When manganese substituting for silicon in 3C-SiC (3C polytype, charge -2, spin 5/2, about Td symmetry, nucleus: C with 4 Si at 1.88 to 1.90 Å, 3.61 Å from the atom with the most spin, mean of 12 alike) is calculated with HSE06, the principal ¹³C hyperfine coupling constant of smallest magnitude is -0.27 MHz, the principal ¹³C hyperfine coupling constant of intermediate magnitude is -0.29 MHz, the largest-magnitude principal component of the carbon-13 HFC tensor is 0.85 MHz and the core-polarization contribution to the ¹³C isotropic hyperfine coupling constant is -0.05 MHz.
When a substitutional scandium atom in cubic diamond (C) (charge 0, spin 1/2, about Cs symmetry, nucleus: C with 4 C at 1.52 to 1.55 Å, 2.25 Å from the atom with the most spin, mean of 2 alike) is calculated with HSE06, the principal ¹³C hyperfine coupling constant of smallest magnitude is 18.8 MHz, the principal ¹³C hyperfine coupling constant of intermediate magnitude is 19.1 MHz, the largest-magnitude principal component of the carbon-13 HFC tensor is 27.5 MHz and the core-polarization contribution to the ¹³C isotropic hyperfine coupling constant is -2.42 MHz.